Computed values

We ran LDA (VWN) on TiZnIn$_{2}$ (space group P4/mmm, No. 123) and found that its near-Fermi-level density of states (DOS, window half-width ≈ 0.2 eV) is 0.339 states/eV per atom and its mean Fermi speed is 5.767 10⁵ m/s.
We ran DFT-PBEsol on LiSr$_{2}$AgP$_{2}$ (space group P$\bar{6}$m2, No. 187) and found that its volume is 22.1 Å³/atom.